ordered Al₀.₂₅In₀.₇₅ in #139
functional: PET-MAD-S 1.6 (machine-learned potential)
remark: doubtful: it relaxed to a cell whose proportions differ from the given one's by over 8%
energy of mixing from In and Al in the I4/mmm structure: 133.8 meV/atom